First-principles data

With r²SCAN+rVV10, we obtain for TlCdAsBr6 (P312) an average atomic basin volume of thallium from Bader analysis of 32.4 Å³, an average atomic basin volume of cadmium from Bader analysis of 17.0 Å³, an average atomic basin volume of arsenic from Bader analysis of 16.0 Å³ and an average atomic basin volume of bromine from Bader analysis of 37.7 Å³.
With r²SCAN, we obtain for G-phase Hf6Co16Ge7 an average atomic basin volume of hafnium from Bader analysis of 14.5 Å³, an average atomic basin volume of cobalt from Bader analysis of 12.2 Å³ and an average atomic basin volume of germanium from Bader analysis of 13.9 Å³.
With r²SCAN, we obtain for the yttrium zirconium tantalum nitride Y3Zr3TaN8 (R-3m, no. 166) an average atomic basin volume of yttrium from Bader analysis of 13.0 Å³, an average atomic basin volume of zirconium from Bader analysis of 11.4 Å³, an average atomic basin volume of tantalum from Bader analysis of 9.8 Å³ and an average atomic basin volume of nitrogen from Bader analysis of 15.0 Å³.
Calculations on HgGa4Sb4Se (R3m, no. 160) with r²SCAN+rVV10 yield an average atomic basin volume of mercury from Bader analysis of 28.9 Å³, an average atomic basin volume of gallium from Bader analysis of 20.2 Å³, an average atomic basin volume of antimony from Bader analysis of 36.1 Å³ and an average atomic basin volume of selenium from Bader analysis of 31.0 Å³.